Calculated properties

| Compound | Method | VBO (Ge − AlAs0.6875P0.3125) [eV] | Calculated bandgap of Ge [eV] | Calculated bandgap of AlAs0.6875P0.3125 [eV] |
|---|---|---|---|---|
| junction between Ge and AlAs1−xPx (x = 0.3125) on a (110) GaAs substrate | HSE06 + spin-orbit coupling | 1.36 | 0.711 | 1.98 |